DFT results

Compound, Symmetry, Case, Functional, Remark, Result
interstitial H in amorphous In-Ga-Mg oxide (In:Ga:Mg = 1:1:1), -, "154-atom sample no. 3, Fermi level at the conduction band minimum, against ½H2", HSE06 hybrid DFT, "a learned potential made the glass; the activation energy is too high, to judge by measurements on In-Ga-Zn oxides", "E_f + Em (lowest formation energy, long-range migration barrier), q = +1 0.86 eV"
nitrogen on the oxygen site near the interface of a-HfO₂ on a-InGaZn₄O₇, -, "0.2 Å into the amorphous InGaZn4O7 from interface 2, at a site bonded to 2 Hf + 1 Zn", HSE06 hybrid DFT, one site in one model, "M_tot (spin) for charge state +4 1 Bohr magnetons; distance from the N atom to its nearest bonded neighbor, O, in the +4 charge state 1.313 Å; intrinsic atomic orbital (IAO) partial charge of N in charge state +4 0.08 e; largest Hirshfeld-projected spin on any one atom, an N atom, charge state +4 0.49 Bohr magnetons"
β-Ga₂O₃, C2/m, "Ca(Ga)-Liᵢ complex, charge 0, on the Ga site with 6 O at 1.94 to 2.07 Å, atom: O with 1 Li at 1.79 Å, 2 Ga at 1.83 to 1.95 Å and 1 Ca at 2.23 Å, 1.8 Å from the defect", r2SCAN ΔSCF, such values missed their lab check, O 1s XPS chemical shift vs. the equivalent site in the defect-free crystal -0.27 eV; O 1s XPS chemical shift vs. the mean of all oxygen sites in the defect-free crystal -0.49 eV; initial-state contribution to the O 1s core-level shift relative to the same site in the perfect crystal -0.44 eV; final-state contribution to the O 1s core-level shift relative to the same site in the perfect crystal 0.17 eV
baddeleyite (ZrO₂), -, "Ni(Zr) defect, net spin 2 μB at charge +2 and 1 μB at charge +1, in a metastable form at charge +2", HISS, "the same atoms are lower as another defect; a lower electronic state was found; the carrier changes its orbital on the way; the host also self-traps holes; such barriers missed their lab check, and real ones can be far lower", "Eb (Marcus), hole capture, q = +1 0.05 eV"
α-quartz GeO2, P3121, "N on O's site next to N on O's site, charge +1, spin 1/2, about C1 symmetry, nucleus: O with 2 Ge at 1.73 to 1.74 Å, 3.84 Å from the atom with the most spin", r2SCAN on HSE06 geometries, -, ¹⁷O quadrupolar coupling constant CQ -7.52 MHz; spin density integrated over the atom's Voronoi cell 0.018 electrons
monoclinic HfO₂, -, "Si(Hf)-Si(Hf) complex, charge -1, spin 1/2, about C1 symmetry, nucleus: Hf with 7 O at 2.04 to 2.23 Å, 3.46 Å from the atom with the most spin", PBEsol on HSE06 geometries, this charge is never the stable one; the isotropic part lacks core polarization, isotropic hyperfine coupling constant of ¹⁷⁷Hf 11.9 MHz; axial part (A∥ − A_iso)/2 of the ¹⁷⁷Hf hyperfine tensor 0.89 MHz
diamond cubic Si, Fd-3m, "Zn on Si's site next to interstitial Na, net spin 1 μB at charge 0 and 0 μB at charge -1", HSE06 + one-dimensional multiphonon theory, "from an extrapolated curve; near or past the s-wave limit, so it only shows fast capture; such values missed their lab check badly, and real capture can be far faster", "direct non-radiative multiphonon capture cross-section for holes at room temperature, defect initially in charge state -1 1e-13 cm²; direct non-radiative multiphonon capture cross-section for holes at 150 K, defect initially in charge state -1 9.5e-14 cm²; direct non-radiative multiphonon capture cross-section for holes at 450 K, defect initially in charge state -1 1.1e-13 cm²; direct multiphonon rate coefficient for hole capture at room temperature into the defect with initial charge q = -1 1.6e-06 cm³/s; apparent activation energy Eσ for hole capture at charge -1, from the cross-section near 300 K 0.01 eV"
ZrSiO4, I41/amd, "Y on Zr's site, charge 0, spin 1/2, about C1 symmetry, nucleus: O with 1 Si at 1.64 Å and 2 Zr at 2.16 to 2.28 Å, 2.69 Å from the atom with the most spin", r2SCAN on HSE06 geometries, the defect's images may have set the spin's place; in a test radical the isotropic part was over 25% off the all-electron value, a_iso(¹⁷O) -5.30 MHz; anisotropic ¹⁷O hyperfine coupling constant b (A∥ = a + 2b) -2.98 MHz
reaction MoO(acac)2(OH)* → MoO2(acac)2* + H* on Mo(111), -, acac: acetylacetonate, harmonic transition-state theory on RPBE//rev-vdW-DF2, "close to its periodic image, so may depend on the cell's size; the barrier may be far too high, as the path may not begin at the reactant's lowest pose", "log10(k1/s⁻¹), forward step, T = 200 °C 1.0; log10(k1/s⁻¹), forward step, T = 300 °C 3.2; log10(k1/s⁻¹), forward step, T = 400 °C 4.7"
"Hf₀.₅Zr₀.₅O₂ in the tetragonal P42/nmc structure with Ca replacing 6.25% of the cations, charge-balanced by vacancies on 3.12% of the O sites", -, "clamped to the polar phase's (001) plane at 0% biaxial strain, in its own lowest orientation, one quasi-random Hf15Zr15Ca2O62 cell", r2SCAN+rVV10, "the tetragonal cell is distorted, and is tetragonal only on average", mean Ca bond length 2.363 Å
Al₃Cu₂, P3̄m1, "N at a vacancy of Cu near Cu on Al's site, replacing one 2d Al atom", r2SCAN + defect scattering theory, not checked against measurements, "Tr(Δρ0)/(3c) (c → 0) 38.7 μΩ cm per at.%; a-axis residual resistivity per atomic percent in the dilute limit 35.3 μΩ cm per at.%; Δρ0,c per at.% in the dilute limit 45.5 μΩ cm per at.%"
elementary step IrO(CH₂CHCHCH₂)* + * → Ir(CH₂CHCHCH₂)* + O* on Ir(100), -, -, harmonic transition-state theory on rev-vdW-DF2, this method missed its lab check on barriers, "log10(k1/s⁻¹), forward step, T = 200 °C 5.9; log10(k1/s⁻¹), forward step, T = 300 °C 7.1; log10(k1/s⁻¹), forward step, T = 400 °C 7.9; log10(k_rev/s⁻¹) at 300 °C, per site at unit coverages 5.9"
amorphous In-Zn mixed oxide with a molar In-to-Zn ratio of 1:2, -, "Zn atom (bonded to 4 O; 3.95 Å from the defect) at an O vacancy with one H 4.2 Å away (charge -1; as H on metal; the missing O was bonded to 2 In and 2 Zn; the metals nearest to the vacant site are In at 1.6 Å, Zn at 2.0 Å, Zn at 2.5 Å, In at 3.1 Å and Zn at 3.3 Å)", r2SCAN meta-GGA, "not checked against measurements; a learned potential made the glass; it may ionize in a larger cell; metals trap two of the electrons, and in HSE06 such forms are almost never as stable as charge +1; without the cell's charged background, about 0.2 eV higher per unit of positive charge; with the core hole its sign may differ", "initial-state Zn 1s core-level shift (CLS) from the mean Zn binding energy in the defect-free film -0.27 eV; Zn 1s binding energy shift without final-state effects, relative to the same atom in the absence of the defect -0.05 eV"
amorphous Ga-Zn mixed oxide with a molar Ga-to-Zn ratio of 2:1, -, "Ga atom (neighbours O at 1.82, 1.87 and 1.89 Å; H at 1.59 Å; nearest metal Zn at 2.95 Å; 1.59 Å from the defect) at an O vacancy holding one H (charge +1; as H on metal; the missing O was bonded to 2 Ga and 1 Zn; nearest metals Ga at 1.9 Å, Zn at 2.0 Å, Ga at 2.5 Å, Ga at 2.5 Å and Zn at 3.5 Å)", r2SCAN meta-GGA, such values missed their lab check; a learned potential made the glass; includes a lasting rearrangement of the glass, C_Q(⁷¹Ga) -12.9 MHz; electric field gradient asymmetry parameter 0.67
5-atom Sn cluster on bare β-Si₃N₄(0001), -, unreacted with the surface, rev-vdW-DF2, "the same calculation in r2SCAN+rVV10 missed its lab check; the surface is metastable, as it has a lower form", energy of the heaped or upright form relative to the flat-lying form 1.51 eV
"amorphous multicomponent oxide with In, Ga and Zn cations in a mole ratio of 2:2:1", -, "O atom (bonded to 1 In and 2 Ga; 2.16 Å from the defect) at interstitial H (charge -1; as a hydroxyl; nearest metals In at 2.6 Å, Ga at 2.7 Å, In at 2.8 Å, Ga at 2.8 Å and In at 2.8 Å)", HSE06 on r2SCAN geometries, "such values missed their lab check; a learned potential made the glass; metals trap two of the electrons, and in HSE06 such forms are almost never as stable as charge +1; includes a lasting rearrangement of the glass", oxygen-17 quadrupolar coupling C_Q -4.70 MHz